DFT results

With DFT-PBEsol, we obtain for a sheet of AlBAs2 a mean distance to the nearest neighbour of 2.056 Å, a height between the outermost atoms of 0.000 Å, a lattice constant a of 3.646 Å, a lattice constant b of 6.580 Å and a mean distance from the As site to its first shell of neighbours of 2.008 Å.